DFT results

When triclinic C₁₆H₂₈N₁₀NiO₁₀ (P1̄) is calculated with r2SCAN+rVV10, the hole mass (at 2° from c) is 32 m_e.
We ran DFT (r2SCAN) on La3CuAl3Sn2 (P-62m) and found that its plasma frequency is 2.94 eV, its rms Fermi velocity is 4.29 ×10⁵ m/s, its resistivity times mean free path is 25.1 ×10⁻¹⁶ Ω m², its lowest plasma frequency is 2.61 eV, its highest plasma frequency is 3.10 eV and its resistivity times mean free path along best axis is 22.7 ×10⁻¹⁶ Ω m².
When the 193Ir Mössbauer spectrum of CoIr5 (P-62m) is calculated with DFT (r2SCAN), the mean isomer shift against Ir metal is 0.18 mm/s.
We ran r2SCAN+U on monoclinic K₂TlCeCl₆ (P2₁/c) and found that its site moments (Ce) is 0.99 μB.
When orthorhombic AgFeF₄ (Cmcm) is calculated with r2SCAN+U, the bulk modulus is 67 GPa.
We ran DFT (r2SCAN) on MgRu4Si3 (P4/mmm) and found that its unscreened plasma energy of free electrons is 6.35 eV, its least unscreened plasma energy over polarisations is 6.09 eV, its lowest plasmon is 1.66 eV, its width of clear window above plasmon is 0.00 eV, its sunlight absorbed by an opaque piece is 45 % and its daylight through a 10 nm film is 45 %.
When TlIn2TiBr6 (P-1) is calculated with r2SCAN+U+rVV10, the magnetic moment is 0.10 μB/atom.
When rhombohedral Co₂FeSnO₆ (R3) is calculated with r2SCAN+U shifted to the HSE06 gap, the refractive index at 589 nm (across c) is 2.40 and the refractive index at 589 nm (along c) is 2.35.